First-principles data

We ran r²SCAN on r²SCAN+rVV10 geometries on N substituting for O at the 180° domain wall on (010) in ferroelectric orthorhombic (Pca2_1) HfO2 (with the tetragonal pattern kept and the polar layers in register, at -2% biaxial strain across the polar axis, charge -1, defect at (0.25, 0.75, 0.25) of the non-polar parent's cell, 3-fold O site, one defect per 52 Å² of wall) (remark: not checked against measurements; uncorrected for its images' field, which can attract the wall) and found that its magnitude of the defect energy difference between the two domains is 0.002 eV.

When Gd_Hf at the head-to-tail 90° (011) DW in o-Hf0.5Zr0.5O2 (Pca21) (a twin that exchanges b and c, by the operation (a,c,b), cations ordered in planes that alternate along a, charge -1, defect at (0, 0, 0) of the non-polar parent's cell, one defect per 75 Å² of wall) is calculated with LDA on r²SCAN+rVV10 geometries (remark: not checked against measurements; the periodic cell distorts the wall's potential step; uncorrected for its images' field, which can attract the wall), the magnitude of the defect energy difference between the two domains is 0.001 eV.

When an Y_Hf + V_O complex at the (100)-plane 180° domain wall in Pca2₁ orthorhombic HfO2 (with the tetragonal pattern reversed and the polar layers in register, charge +1, defect at (0, 0, 0) and (-0.25, -0.25, -0.25) of the non-polar parent's cell, 3-fold O site, one defect per 51 Å² of wall) is calculated with HSE06 on r²SCAN+rVV10 geometries (remark: not checked against measurements; the defect changes its form as the wall passes; uncorrected for its images' field, which can attract the wall), the magnitude of the defect energy difference between the two domains is 0.743 eV.

When a proton bound to O at the head-to-tail 90° domain wall on (011) in polar orthorhombic (Pca21) Hf0.5Zr0.5O2 (a twin that exchanges b and c, by the operation (a,c,b), cations ordered in planes that alternate along a, charge +1, defect at (0.25, 0.75, 0.75) of the non-polar parent's cell, 3-fold O site, one defect per 75 Å² of wall) is calculated with PBEsol on r²SCAN+rVV10 geometries (remark: not checked against measurements; the periodic cell distorts the wall's potential step; uncorrected for its images' field, which can attract the wall), the magnitude of the defect energy difference between the two domains is 0.001 eV.

When Si substituting for Hf at the 180° domain wall on (010) in ferroelectric orthorhombic (Pca2_1) HfO2 (with the tetragonal pattern kept and the polar layers in register, at +1% biaxial strain across the polar axis, charge 0, defect at (0, 0, 0) of the non-polar parent's cell, one defect per 53 Å² of wall) is calculated with LDA on r²SCAN+rVV10 geometries (remark: not checked against measurements), the magnitude of the defect energy difference between the two domains is 0.001 eV.